First-principles data

Calculations on the C_{i} defect in zinc-blende GaAs with HSE06 yield a distance from the C atom to its nearest neighbour, Ga (charge +1) of 1.90 Å, a distance from the C atom to its nearest neighbour, As (charge 0) of 1.83 Å and a distance from the C atom to its nearest neighbour, As (charge -1) of 1.87 Å.